First-principles data

compound  symmetry  system  theory  remark  result
L12 NbRu3  Pm-3m  -1.6% biaxial strain in the (111) plane  rMS-RPBEl  -  density of states within about 0.2 eV of the Fermi level 1.021 states/eV per atom; mean Fermi velocity 5.140 10⁵ m/s; energy relative to the unstrained cell 15.26 meV/atom; mean in-plane stress, positive in tension -10.57 GPa
In2Al2N3P  Cm  -  DFT (r2SCAN)  -  lattice constant a 12.72 Å; lattice constant b 3.507 Å; lattice constant c 6.038 Å; density 4.901 g/cm³; mean distance to the nearest neighbour 2.019 Å; β of the conventional cell 116.2 °
Cu3PtCd8  Pm-3m  -  DFT-PBEsol  -  volume 19.9 Å³/atom
NaCrTiS4  Cm  at 5 GPa  hybrid DFT (HSE06)  without LO-TO splitting  highest zone-center phonon 427 cm-1
Ca2MgGa3  R-3m  on the lattice of Ca2MgAl3  r2SCAN+D3(BJ)-ATM  -  density of states within about 0.2 eV of the Fermi level 0.447 states/eV per atom
SrLa2Zn3  P4/mmm  -  DFT-PBEsol  -  volume 26.1 Å³/atom
Ba2RhPd  R3m  -  hybrid DFT (HSE06)  -  theoretical band gap 0.00 eV
ZrSe2  R-3m  -  rVV10  -  highest zone-centre vibration of the computed cell 241.7 cm⁻¹